compound	symmetry	system	method	volume [Å³ per atom]
Cs4HFBr2	Cmmm	-1.2% biaxial strain in the (010) plane	DFT-PBE	38
Ru2Pt	Immm	-	DFT-PBE	14